The B_C defect in zinc blende SiC (3C polytype, charge +1, spin 1, about C3v symmetry, nucleus: C with 4 Si at 1.86 to 1.89 Å, 3.17 Å from the atom with the most spin, mean of 3 alike) was studied in r2SCAN on HSE06 geometries (remark: the ground state is unsure; in a test radical the isotropic part was over 25% off the all-electron value), where its ¹³C Fermi contact term a equals 2.10 MHz and its axial component b of the carbon-13 hyperfine tensor (A∥ = a + 2b) equals 1.79 MHz.
Within r2SCAN on HSE06 geometries, the (C_i–H_i) defect complex in cubic diamond (C) (charge 0, spin 1/2, about Cs symmetry, nucleus: C with 4 C at 1.44 to 1.58 Å, 2.23 Å from the atom with the most spin, mean of 2 alike) (remark: in a test radical the isotropic part was over 25% off the all-electron value) is found to have a ¹³C Fermi contact term a of 66.6 MHz and an axial component b of the carbon-13 hyperfine tensor (A∥ = a + 2b) of 6.09 MHz.